According to HSE06, Cu<sub>2</sub>DyTbO<sub>4</sub> (P-3m1) (remark: 4f levels left out) has a calculated band-gap energy of 3.92 eV.